1. trigonal Pt₉AlGa₂ (P3̄m1, trigonal): PBEsol bulk modulus 250 GPa
2. tetragonal CrW₃Cu₄Al₄ (I4mm, tetragonal): PBEsol bulk modulus 177 GPa
3. hexagonal V₄GaGeC₂ (P6̄m2, hexagonal): PBEsol bulk modulus 196 GPa
4. tetragonal Fr₂KAsH₂F₄ (I4/mmm, tetragonal): PBEsol bulk modulus 29 GPa